Computed values

Calculations on PbBiSe2Br (space group C2/m) with a photovoltaic cell's simulation (drift-diffusion, with HSE06's gap and AMSET on r2SCAN's bands) yield a cell efficiency under the laser at 450 nm of 19.3 %, a fill factor under the laser at 450 nm of 78 %, a short-circuit current per watt under the laser at 450 nm of 363 mA/W and an open-circuit voltage under the laser at 450 nm of 0.69 V. Calculations on defect chalcopyrite cadmium thiogallate (space group I-4) with a photovoltaic cell's simulation (drift-diffusion, with HSE06's gap and AMSET on r2SCAN's bands) yield a cell efficiency under the laser at 450 nm of 0.00 %. With a photovoltaic cell's simulation (drift-diffusion, with HSE06's gap and AMSET on r2SCAN's bands), we obtain for CuGaTeS (space group Cc) a cell efficiency under the laser at 450 nm of 42.0 %, a fill factor under the laser at 450 nm of 86 %, a short-circuit current per watt under the laser at 450 nm of 362 mA/W and an open-circuit voltage under the laser at 450 nm of 1.34 V. With a photovoltaic cell's simulation (drift-diffusion, with HSE06's gap and AMSET on r2SCAN's bands), we obtain for perovskite LaErO3 a cell efficiency under the laser at 450 nm of 0.00 %. Calculations on LiGe3SbTe5 (space group R3m) with a photovoltaic cell's simulation (drift-diffusion, with HSE06's gap and AMSET on r2SCAN's bands) yield a cell efficiency under the laser at 450 nm of 2.01 %, a fill factor under the laser at 450 nm of 44 %, a short-circuit current per watt under the laser at 450 nm of 363 mA/W and an open-circuit voltage under the laser at 450 nm of 0.13 V. With a photovoltaic cell's simulation (drift-diffusion, with HSE06's gap and AMSET on r2SCAN's bands), we obtain for chalcopyrite MgSiAs2 (space group I-42d) a cell efficiency under the laser at 450 nm of 38.08 %, a fill factor under the laser at 450 nm of 85 %, a short-circuit current per watt under the laser at 450 nm of 352 mA/W and an open-circuit voltage under the laser at 450 nm of 1.28 V. With a photovoltaic cell's simulation (drift-diffusion, with HSE06's gap and AMSET on r2SCAN's bands), we obtain for Zn5Se4S (space group R3m) a cell efficiency under the laser at 450 nm of 61.9 %, a fill factor under the laser at 450 nm of 87 %, a short-circuit current per watt under the laser at 450 nm of 359 mA/W and an open-circuit voltage under the laser at 450 nm of 1.99 V.